Compound; Symmetry; Method; Bulk modulus [GPa]
SbScTe; Pnma; DFT-PBEsol; 70